DFT results

A sheet of Re₃Te₂Se₂Br (+0.5% in-plane biaxial strain) was studied in DFT-PBEsol, where its strain energy equals 0.418 meV/atom and its mean in-plane 2D stress (positive = tensile) equals 0.448 N/m.
rhombohedral In₃AlP₂Sb₂ (R3m, no. 160) (uniaxial strain ε = -0.5% along [11-20]) was studied in SevenNet-l3i5+D3(BJ) (machine-learned potential), where its strain energy equals 0.123 meV/atom and its axial stress under uniaxial loading (tensile positive) equals -0.279 GPa.
BaAg2TiSe4 (I222) (-2% biaxial strain in the (010) plane) was studied in PET-MAD-S 1.6 (machine-learned potential), where its strain energy equals 3.650 meV/atom and its mean biaxial stress (tension positive) equals -1.109 GPa.
orthorhombic KLaTi₂O₆ (Amm2, no. 38) (+1% isotropic strain within the (001) plane) was studied in RPBE, where its strain energy equals 2.055 meV/atom and its mean biaxial stress (tension positive) equals 2.888 GPa.